First-principles data

Q: What does hybrid DFT (HSE06) give for an Ir-for-Zr substitution in monoclinic ZrO2 [P2_1/c, #14] (charge 0, spin 1/2, about C1 symmetry, nucleus: O with 1 Ir at 2.07 Å and 3 Zr at 2.19 to 2.32 Å, 2.07 Å from the atom with the most spin)?
A: The principal ¹⁷O hyperfine value (smallest in size) is -1.11 MHz, the principal ¹⁷O hyperfine value (middle in size) is -3.31 MHz, the principal ¹⁷O hyperfine value (largest in size) is -27.9 MHz and the core-polarization part of the isotropic ¹⁷O hyperfine coupling is 5.43 MHz.